* Ho4Se3(01-18) surface in R-3m, rhombohedral: r2SCAN+rVV10 specific surface energy 0.80 J m⁻²
* AgHgBr3(110) surface in C2/m, monoclinic: r2SCAN+D4 (remark: perhaps lowered by a distortion) specific surface energy 0.13 J m⁻²
* SrCa3Pt(001) surface in Pbcm, orthorhombic: r²SCAN specific surface energy 0.46 J m⁻²
* Th3Ni3Sb4(411) surface in I-43d, cubic, spin-paired calculation: r2SCAN+rVV10 (remark: may be polar) specific surface energy 1.66 J m⁻²